{"compound": "formation of the Si⁺ fragment ion from gaseous HNSi⁺ by neutral loss of NH", "system": "parent molecule: iminosilylene", "method": "ωB97M-V//ωB97X-D3(BJ)", "remark": "not checked against measurements", "dissociation energy at 0 K [eV]": 4.46}
{"compound": "methylated a-SiO2 slab modeling SiOCH, bearing 2.8 Si-CH3 groups and 1.4 OH groups per nm²", "system": "reaction O-H* + Ru(tmm)(CO)3 → O-Ru(CO)3(tmm·H)* (Ru(tmm)(CO)3 = tricarbonyl(trimethylenemethane)ruthenium) at a full inhibitor layer of bis(dimethylamino)dimethylsilane (bound by SiMe2(NMe2)2 + H* → SiC4H12N* + C2H7N; 0.7 per nm²), simulation cell cross-section 1.45 nm²", "method": "r2SCAN+rVV10", "remark": "one patch of a glass that a learned potential made; the slab may have a lower form", "Bader charge of the reacting O atom at the transition state [e]": -1.44, "Bader charge of the reacting H atom at the transition state [e]": 0.49, "Bader charge of the reacting Ru atom at the transition state [e]": 1.01, "Bader charge of the reacting C atom at the transition state [e]": -0.19}
{"compound": "AlN(10-10), with one NH2 on each top Al and one H on each top N, after adsorbing 8.6 HF per nm²", "system": "removal of one surface atom as NH3(g), 0.93 nm^2 surface supercell", "method": "HSE06//r2SCAN+rVV10", "remark": "not checked against measurements; a rebuilt layer, which a real surface needn't reach; an upper bound", "removal energy (at the easiest site found, with any ligands taken from the surface) [eV]": 0.85}
{"compound": "cubic diamond (C)", "system": "H interstitial defect adjacent to a monovacancy, charge -1, C3v symmetry, local vibrational mode: the highest of 2, mainly a stretch of C-H", "method": "r²SCAN", "harmonic wavenumber [cm-1]": 3072, "harmonic wavenumber (D in place of the defect's H) [cm-1]": 2259, "harmonic wavenumber (¹³C in place of ¹²C at a C 1.07 Å from the defect's H) [cm-1]": 3063}
{"compound": "gaseous TeEtCl", "system": "name: chloro(ethyl)tellurium", "method": "ωB97M-V//ωB97X-D3(BJ)", "remark": "not checked against measurements", "vertical ionization energy [eV]": 8.27, "adiabatic ionization energy [eV]": 8.21, "vertical electron affinity [eV]": 0.35, "adiabatic electron affinity [eV]": 1.50, "anion vertical detachment energy [eV]": 2.58}
{"compound": "gaseous TiHCl3⁺", "system": "doublet, rearranged, cation of: trichlorohydridotitanium", "method": "ωB97X-D3(BJ)", "Hirshfeld charge on the Ti atom [e]": 0.69, "Hirshfeld charge on the H atom [e]": 0.21, "least positive Hirshfeld charge on one Cl atom [e]": -0.05, "most positive Hirshfeld charge on one Cl atom [e]": 0.18, "Hirshfeld spin population on the Ti atom": 0.99, "Hirshfeld spin population on the H atom": 0.00}
{"compound": "2H-MoSe2 (P63/mmc) with Nb on 3.12% of the Mo sites (5.0×10²⁰ cm⁻³)", "system": "bulk layered crystal, periodic array of neutral dopants, at the undoped r2SCAN+rVV10 lattice, site symmetry -6m2", "method": "r2SCAN+rVV10", "remark": "not checked against measurements", "mean nearest-neighbor distance of Nb [Å]": 2.568, "displacement of Nb from the lattice site [Å]": 0.00, "mean nearest-neighbor distance of the replaced atom in the undoped host [Å]": 2.530}
{"compound": "amorphous In-Ga-Zn oxide (In:Ga:Zn = 10:1:1)", "system": "Zn atom (bonded to 4 O; to 5 O without the defect; 2.09 Å from the defect) at an O vacancy (charge +2; the missing O was bonded to 3 In and 1 Zn; nearest metals Zn at 2.1 Å, In at 2.2 Å, In at 2.3 Å, In at 2.3 Å and Ga at 3.4 Å)", "method": "r²SCAN", "remark": "not checked against measurements; a learned potential made the glass; without the cell's charged background, about 0.2 eV higher per unit of positive charge; with the core hole its sign may differ", "initial-state Zn 1s binding-energy shift (relative to its element's mean in the defect-free film) [eV]": -0.01, "initial-state Zn 1s binding-energy shift (relative to the same atom without the defect) [eV]": 0.48}
{"compound": "Cl_O in amorphous In-Zn oxide (In:Zn = 2:1)", "system": "average over sites, Fermi energy at the conduction band bottom, with respect to ½Cl2 and ½O2", "method": "r²SCAN", "remark": "a learned potential made the glass; not checked against measurements; the sites that gave a value needn't be typical; some sites trap no further electrons; some of its traps are shallow in r2SCAN, and may ionise in a larger cell", "formation energy (charge -1) [eV]": 3.10}
{"compound": "Li2PdGa", "space_group": "F-43m, no. 216", "method": "r2SCAN+SOC", "remark": "not checked against measurements", "ballistic conductance per area (across the (001) plane) [×10¹⁵ S/m²]": 0.929, "ballistic conductance per area (across the (110) plane) [×10¹⁵ S/m²]": 0.883, "ballistic conductance per area (across the (111) plane) [×10¹⁵ S/m²]": 0.900, "ballistic conductance per area (mean over all planes) [×10¹⁵ S/m²]": 0.903}
{"compound": "the aqueous cleavage of the Mo-O bond of MoO2(OH)-OMoO2OH (a cluster model of MoO3) by H2PO4⁻", "system": "3 further explicit waters, etchant at 1 mol/L, a path on which the metal first binds the new group", "method": "LC-ωPBE-D3(BJ)/SMD//B3LYP-D4", "remark": "this method missed its lab check; the vibrations don't confirm a saddle; the metal has fewer neighbors than in many solids, so may react far more easily than its film; the metal may hold too few waters; ωB97M-V's barriers on metals are below measured ones; forms with a further bridge, which can be much lower, were left out", "Gibbs energy barrier at 25 °C (largest rise from the reactants or any minimum reached first) [kJ/mol]": 33.2, "log10 of the Eyring rate per bond in s⁻¹ (25 °C, 1 mol/L of etchant)": 7.0}
{"compound": "bare TiN(100) surface", "system": "surface Ti atom (bonded to 5 N, and to 2 C of the adsorbate; 0.4 Å above the adsorbate-free surface's top heavy atom) beside intact adsorbed 3-hexyne, adsorbed at a surface density of 0.86 × 10¹⁴ per cm²", "method": "r2SCAN ΔSCF on r2SCAN+rVV10 geometries", "remark": "its lab check passed, but had no case like this; a bond of the surface opens", "core-level Ti 2p3/2 binding-energy shift (relative to the substrate's own line) [eV]": 0.06, "initial-state part of the Ti 2p3/2 shift (relative to the substrate's own line) [eV]": -0.52, "final-state (screening) part of the Ti 2p3/2 shift (relative to the substrate's own line) [eV]": 0.58}